DFT results

Task: estimate the PBEsol result for TiSi4C5 (space group I-4m2).
Answer: Voigt–Reuss–Hill shear modulus 104.0 GPa, aggregate Young's modulus Y (VRH) 267.3 GPa, c11 445.2 GPa, c12 37.27 GPa and c13 138.0 GPa

Task: estimate the HSE06 result for ordered Ta0.5Nb0.5Mo (space group Fm-3m) (remark: doubtful: it includes the strain energy of another functional's geometry).
Answer: energy difference ΔE with respect to the P4/mmm phase -5.80 meV/atom

Task: estimate the GFN1-xTB (tight binding) result for TiSi3C4 (space group P3m1).
Answer: c13 97.51 GPa, c33 337.1 GPa, c44 61.66 GPa, Poisson's ratio (Voigt–Reuss–Hill average) 0.292, longitudinal wave velocity of the polycrystalline aggregate 9.698 km s⁻¹ and isotropic aggregate V_S 5.256 km s⁻¹

Task: estimate the HSE06 result for Cs2RbBr3F6 (space group C2/m).
Answer: electron band mass 0.97 m0

Q: What does r2SCAN give for TaRu2Pt (space group I-4m2)?
A: The e-ph resistivity at 300 K (I ∥ ab) is 18.47 μΩ·cm, the e-ph resistivity at 300 K (I ∥ c) is 20.93 μΩ·cm, the e-ph coupling constant is 0.392 and the electron mean free path at 300 K is 7.068 nm.

Q: What does r2SCAN give for Sr2GeO4 (space group P2_1/m) (at 2 GPa)?
A: The calculated bandgap energy is 4.54 eV.

Q: What does HSE06 give for La2AuAg3 (space group Pmm2) (at 2 GPa)?
A: The wavenumber of the lowest-lying optical phonon at the Brillouin zone centre (negative if imaginary) is 52.93 1/cm.

Q: What does PBEsol give for Ti3Ta2NbC6 (space group P-3m1)?
A: The compression modulus is 299 GPa.

Task: estimate the r2SCAN result for CsKGaCl5 (space group Imm2).
Answer: relative permittivity ε_r (electronic contribution, averaged over directions) 2.479 and static refractive index n(0) averaged over directions 1.575

Q: What does r2SCAN give for KNaCdSiS2Se2 (space group P1)?
A: The reciprocal of the direction-averaged inverse hole effective mass is 0.943 m0.

Task: estimate the PBEsol result for Ba2NbSnO6 (space group Fm-3m).
Answer: Poisson's ratio (Voigt–Reuss–Hill average) 0.298, longitudinal wave velocity of the polycrystalline aggregate 5.827 km s⁻¹, isotropic aggregate V_S 3.123 km s⁻¹ and elastic-constant Debye temperature T_D 423.5 K

Q: What does revPBE0 give for ordered Cd0.25Zn0.75S0.75Te0.25 (space group Cm) (+1.5% uniaxial strain along [100])?
A: The calculated direct band gap is 1.865 eV, the E(ε) − E(0) is 1.111 meV/atom and the tension-positive uniaxial stress is 1.009 GPa.